Calculated properties

formula	space group	theory	total magnetic moment per atom [μB/atom]
hexagonal Zr2HgN	P63/mmc	r²SCAN	0.0